Calculations on Mg2AsBr in R3m (on the lattice of Mg2AsCl) with PBE yield a computed lowest direct band-gap energy E_dir of 0.202 eV. With PBEsol, we obtain for ordered Sc0.25Ga0.5Al0.25N in P3m1 a computed lowest direct band-gap energy E_dir of 2.592 eV. Experiment gives Sn3N4 (γ, spinel, Fd-3m) a band gap of 1.6 eV (direct, approximate). With PBEsol, we obtain for β-tritin tetranitride in P6_3/m (remark: doubtful: the gap is so narrow that the bands may be crossed or inverted) a computed lowest direct band-gap energy E_dir of 0.102 eV. Measurements on unstrained AlAs (zincblende, F-43m) find a smallest direct gap of 3.14 eV (300 K, transmission). With PW91, we obtain for wurtzite AlAs in P63mc (-3.6% uniaxial strain along [11-20]) a computed lowest direct band-gap energy E_dir of 1.781 eV. With HSE06, we obtain for ordered CdTe0.5S0.5 in P-4m2 a computed lowest direct band-gap energy E_dir of 1.429 eV. Calculations on ordered In0.5Al0.5Se0.5Te0.5 in P3m1 (+0.8% biaxial strain in the (0001) plane) with GLLB-SC yield a computed lowest direct band-gap energy E_dir of 1.177 eV. Calculations on Zn3CSe in R32 with HSE06@PBE yield a computed lowest direct band-gap energy E_dir of 1.823 eV. Calculations on Sc2O2Se in I4/mmm with PBEsol yield a computed lowest direct band-gap energy E_dir of 2.024 eV. With HSE06@PBE, we obtain for Mg5ZnO6 in Cmmm a computed lowest direct band-gap energy E_dir of 5.307 eV. With optB88-vdW, we obtain for ordered BaZr0.5Ti0.5O3 in P4/mmm (-1% uniaxial strain along [001]) a computed lowest direct band-gap energy E_dir of 2.366 eV. When InGaO3 (β-Ga2O3 type, C2/m) at ambient pressure is measured, the band gap is 3.3 eV (approximate). Calculations on hexagonal InGaO3 in P6_3/mmc (at 1.5 GPa) with PBE yield a computed lowest direct band-gap energy E_dir of 1.788 eV. With HSE06@PBE, we obtain for NaLiSO4 in P63 a computed lowest direct band-gap energy E_dir of 6.697 eV. Calculations on hexagonal mercury monoxide with PBE0 yield a computed lowest direct band-gap energy E_dir of 3.138 eV. Experiment gives Cu2HgGeS4 (high-temperature orthorhombic, Pmn21) a band gap of 1.6 eV. With PBE, we obtain for stannite-type Cu2HgGeS4 (remark: doubtful: the gap is so narrow that the bands may be crossed or inverted) a computed lowest direct band-gap energy E_dir of 0.057 eV. With PBEsol, we obtain for BaPbSn2O6 in Amm2 (+3% biaxial strain in the (001) plane, other dimensions held) (remark: doubtful: the gap is so narrow that the bands may be crossed or inverted) a computed lowest direct band-gap energy E_dir of 0.730 eV. With LDA, we obtain for GeSi2N4 in Pm (at 4.5 GPa) a computed lowest direct band-gap energy E_dir of 4.128 eV. With PBE0, we obtain for Li4AuCuSb2 in R3m a computed lowest direct band-gap energy E_dir of 1.216 eV. Calculations on BiSc3N4 in C2/m with PBEsol yield a computed lowest direct band-gap energy E_dir of 1.294 eV. Experiment gives GeO2 (P42/mnm) a band gap of 4.68 eV (rutile). With GW (G0W0@PBE), we obtain for tetragonal germanium(IV) oxide a computed lowest direct band-gap energy E_dir of 3.311 eV. With PBE, we obtain for Y4P3F3 in P2/m a computed lowest direct band-gap energy E_dir of 0.161 eV. Calculations on a two-dimensional crystal of ordered WS0.5Se1.5 (+0.8% uniaxial strain in its plane, at right angles to a shortest lattice vector) with GFN1-xTB (tight binding) yield a computed lowest direct band-gap energy E_dir of 2.024 eV. Calculations on dicesium tin hexaiodide (Cs2SnI6) in Fm-3m with r²SCAN0 yield a computed lowest direct band-gap energy E_dir of 1.592 eV. With HSE06@PBE, we obtain for CdGe2Cl6 in P-3m1 a computed lowest direct band-gap energy E_dir of 3.715 eV. Calculations on CaAl2ZrO6 in R32 with vdW-DF-C09 yield a computed lowest direct band-gap energy E_dir of 3.680 eV.